Computed values

HfCuZn4 (space group P6/mmm); MACE-MPA-0 (machine-learned potential); Hill-averaged shear modulus G_H: 27.42 GPa; VRH Young's modulus: 75.62 GPa; C11: 201.8 GPa; C12: 73.99 GPa; C13: 62.47 GPa; C33: 148.4 GPa
orthorhombic lanthanum tantalate; GGA-PBEsol; Hill-averaged shear modulus G_H: 70.36 GPa; VRH Young's modulus: 179.4 GPa; VRH Poisson's ratio: 0.275; longitudinal sound speed in the polycrystalline material: 5.369 km s⁻¹; S-wave velocity of the polycrystalline material: 2.991 km s⁻¹
trigonal Ta2W3C2N3 (space group P3m1); PET-OMAD-S (machine-learned potential); Hill-averaged shear modulus G_H: 193.1 GPa; VRH Young's modulus: 488.3 GPa; C11: 586.7 GPa; C12: 205.5 GPa; C13: 204.3 GPa; C33: 716.2 GPa
AuAgS4 (space group P2/c); GGA-PBEsol; Hill-averaged shear modulus G_H: 21.97 GPa; VRH Young's modulus: 56.83 GPa; VRH Poisson's ratio: 0.294; longitudinal sound speed in the polycrystalline material: 3.510 km s⁻¹; S-wave velocity of the polycrystalline material: 1.897 km s⁻¹